crystal; space group; case; functional; remark; surface energy σ [J/m^2]; measured
CoCuAl2; P4/mmm; (110) surface, 6.1 Å film; DFT (PBE); doubtful: it includes the strain energy of another functional's geometry; 1.52; -
cerium hexaboride; Pm-3m, No. 221; (111) slab, 7.1 Å thick film; DFT (LDA); doubtful: it includes the strain energy of another functional's geometry; 1.90; -
fcc titanium; -; (111) slab, 19.0 Å thick film; CHGNet 0.3.0 (machine-learned potential); -; 0.61; Ti (phase not stated): mean surface energy 1.69 J/m² (at melting point)
CsCNS; Pnma, No. 62; (100) slab, 4.1 Å thick film; DFT (PBE); -; 0.07; -
In2GaAsSb2; Imm2, No. 44; (010) slab, 6.7 Å thick film; DFT (PBE); -; 0.44; -
ordered Zr0.5Hf0.5N; P4/mmm, No. 123; (110) slab, 4.5 Å thick film; PET-OMAD-S (machine-learned potential); -; 1.45; -
CdZnSSe; R3m, No. 160; (11-20) slab, 8.1 Å thick film; Stillinger-Weber (force field); -; 0.93; -
Li2AgGe; Fm-3m; (110) surface, 8.7 Å film; DFT (r2SCAN); doubtful: it includes the strain energy of another functional's geometry; 0.59; -
ordered InP0.6As0.4; R3m, No. 160; (11-20) slab, 8.4 Å thick film; PET-MAD-S 1.6+D3(BJ) (machine-learned potential); -; 0.77; -
nickel; -; (001) slab, 8.8 Å thick film; SevenNet-0 (machine-learned potential); -; 1.98; Ni (Fm-3m): mean surface energy 1.9 J/m² (solid-vapour, near melting point)
YSc2N3; Cmcm; (001) surface, 4.7 Å film; DFT (PBE); -; 0.95; -
Cd2PI; R3m, No. 160; (11-20) slab, 8.7 Å thick film; PET-MAD-S 1.6 (machine-learned potential); -; 0.27; -
ZrN; P63/mmc; (10-10) surface, 8.3 Å film; DFT (PBE); -; 2.03; -
NbP; I41md; (110) surface, 4.7 Å film; vdW-DF-C09; doubtful: it includes the strain energy of another functional's geometry; 2.47; -
CdZnNF; P3m1; (11-20) surface, 6.8 Å film; DFT (PBEsol); -; 0.65; -
δ′-niobium nitride; -; (10-10) slab, 5.1 Å thick film; rev-vdW-DF2; doubtful: it includes the strain energy of another functional's geometry; 2.52; -
In2AlAs3; Imm2, No. 44; (010) slab, 12.6 Å thick film; DFT (LDA); doubtful: it includes the strain energy of another functional's geometry; 0.66; -
AlSc2N3; I4/mmm, No. 139; (001) slab, 6.5 Å thick film; MACE-MPA-0 (machine-learned potential); -; 1.07; -
W2MoSi6; C222, No. 21; (001) slab, 13.2 Å thick film; DFT (PBE); doubtful: it includes the strain energy of another functional's geometry; 2.03; -
manganese phosphide; Pnma, No. 62; (100) slab, 7.7 Å thick film; DFT (LDA); doubtful: it includes the strain energy of another functional's geometry; 3.12; -
GaAlN2; R3m; (11-20) surface, 7.8 Å film; PET-MAD-S 1.6 (machine-learned potential); -; 2.25; -
GePb3C3Sn; P3m1, No. 156; (11-20) slab, 7.9 Å thick film; PET-OMAD-S (machine-learned potential); -; 0.88; -
ordered Ta0.4Nb0.6N; Amm2, No. 38; (010) slab, 14.8 Å thick film; DFT (PBE); -; 3.06; -
indium phosphide; -; (110) slab, 6.3 Å thick film; SevenNet-l3i5 (machine-learned potential); -; 0.58; surface energy 0.86 J/m² ((110) face, fracture surface energy)